First-principles data

Task: estimate the rev-vdW-DF2 result for Al(C2H5)2I(ads) → Al(C2H5)I(ads) + C2H5(ads) on Al/Cu-terminated θ CuAl2(101) (remark: this method missed its lab check; a bond is so stretched that an adsorbate may be little more than its pieces; the barrier may be far too high, as the path may not begin at the reactant's lowest pose; no saddle was found on the path).
Answer: energy of the proposed path's top above the adsorbed reactant 0.47 eV

Task: estimate the RPBE//rev-vdW-DF2 result for the reaction Ir(acac)(CO)2* → Ir(CO)2* + acac* on Ir(211) precovered with 4.4 Al per nm² (1.82 nm² cell, acac: acetylacetonate) (remark: an adsorbed state may be short-lived; no saddle, as the path falls straight to the products).
Answer: energy of the proposed path's top above the adsorbed reactant 0.31 eV

Task: estimate the RPBE//rev-vdW-DF2 result for the reaction Mo((CH3)3CN)2Cl2* → Mo((CH3)3CN)2Cl* + Cl* on Mo(110) precovered with 9.1 NH per nm² (lateral cell area: 1.75 nm²) (remark: the layer rearranges into a higher form than its reference, and a lower one may exist; the layer has a lower arrangement that the search missed; the barrier may be far too high, as the path may not begin at the reactant's lowest pose; no saddle was found on the path; the reactant is unbound in this method, so this means little).
Answer: energy of the proposed path's top above the adsorbed reactant 0.30 eV

Task: estimate the rev-vdW-DF2 result for the reaction Al(N(CH3)2)(Cp)* → Al(Cp)* + N(CH3)2* on Al/Cu-terminated η2-CuAl(001) (axes b < c < a) (remark: this method missed its lab check; no saddle was found on the path).
Answer: energy of the proposed path's top above the adsorbed reactant 0.78 eV

Q: What does rev-vdW-DF2 give for the ligand dissociation Ni(acac)* → Ni* + acac* on the Ni/Si termination of NiSi(111) (acac: acetylacetonate) (remark: this method missed its lab check; no saddle was found on the path)?
A: The energy of the proposed path's top above the adsorbed reactant is 0.15 eV.

Task: estimate the RPBE//rev-vdW-DF2 result for the reaction Ru(C2H5)Cp(CO)2* → Ru(C2H5)(CO)2* + (Cp)* on Ru(0001) precovered with 1.3 (Cp) per nm² (lateral cell area: 1.59 nm²) (remark: no saddle, and the path may rise further).
Answer: energy of the proposed path's top above the adsorbed reactant 0.78 eV and energy of the proposed path's top relative to the gas-phase reactant 0.57 eV

Task: estimate the optB88-vdW//rev-vdW-DF2 result for bond scission in MoCl4* yielding MoCl3* + Cl* on Si-terminated Mo3Si(110) after adsorption of an additional 8.9 Si atoms nm⁻² (lateral cell area: 1.35 nm²) (remark: the same calculation in rev-vdW-DF2 missed its lab check on clean surfaces' barriers; no saddle was found on the path; the top lies below the separated reactants or products).
Answer: energy of the proposed path's top above the adsorbed reactant -0.03 eV, energy of the proposed path's top relative to the gas-phase reactant -2.15 eV and energy of the proposed path's top less that on the clean surface, both relative to the gas 0.88 eV

Q: What does optB88-vdW//rev-vdW-DF2 give for the reaction Ru(C2H4)Cl(CO)3* → RuCl(CO)3* + C2H4* on Al/Ru-terminated RuAl(110) (remark: the same calculation in rev-vdW-DF2 missed its lab check; a ligand is bound by another atom than usual; no saddle was found on the path)?
A: The energy of the proposed path's top above the adsorbed reactant is 1.08 eV.